First-principles data

GaN(10-10), with one OH on each top Ga and one H on each top N, after replacing 1.0 OH per nm² by Cl, reaction OH(surface) + HCl(g) → Cl(surface) + H2O(g), 0.99 nm² cell by rev-vdW-DF2//r2SCAN+rVV10 (remark: not checked against measurements) => integral reaction energy at this coverage, averaged from zero coverage -0.53 eV